Calculated properties

Formula & System & Method & Remark & Energy of the transition state less that on the clean surface, both relative to the gas [eV] \\
\hline
reaction Ru(PhEt)(chd)* + O* → Ru(chd)* + cyclo[C(CH2CH3)CH(O)CHCHCHCH]* on Ru(10-15) precovered with 5.9 O per nm² & 1.69 nm² cell, PhEt: ethylbenzene, chd: 1,3-cyclohexadiene & optB88-vdW//rev-vdW-DF2 & the same calculation in rev-vdW-DF2 missed its lab check on clean surfaces' barriers; the layer rearranges into a higher form than its reference, and a lower one may exist; the search may have missed a lower arrangement of the layer; the clean surface's value is doubtful; the barrier may be too low, as DFT didn't follow the whole path; the clean surface was searched harder than the layer; only an estimate, as no saddle converged; the clean surface's cell may differ in width & 1.65 \\
reaction Rh(Me-amd)(CO)2* → Rh(Me-amd)(CO)* + CO* on Rh(111) precovered with 11.4 Al per nm² & 1.57 nm² cell, Me-amd: N,N'-dimethylacetamidinate & RPBE//rev-vdW-DF2 & the layer has a lower arrangement that the search missed; the barrier may be far too high, as the path may not begin at the reactant's lowest pose; the surface itself rearranges; the search may have missed a lower arrangement of the layer; only an estimate, as no saddle converged; it binds differently on the clean surface & -0.45 \\
surface reaction CH$_3$CH(CH$_3$)OH(ads) → CH$_3$CH(CH$_3$)O(ads) + H(ads) on Mo(110) precovered with 2.3 ethylcyclopentadienyl groups per nm² & lateral cell area: 1.75 nm² & optB88-vdW//rev-vdW-DF2 & the same calculation in rev-vdW-DF2 missed its lab check on clean surfaces' barriers; the clean surface's cell may differ in width & 0.34 \\
reaction Ir(MeCp)(chd)* → Ir(cyclo[CH2CHCHCHCHCH])(MeCp)* + H* on Ir(211) precovered with 5.5 H per nm² & 1.82 nm² cell, chd: 1,3-cyclohexadiene & optB88-vdW//rev-vdW-DF2 & the same calculation in rev-vdW-DF2 missed its lab check on clean surfaces' barriers; the clean surface's value is doubtful; it binds differently on the clean surface & 0.90 \\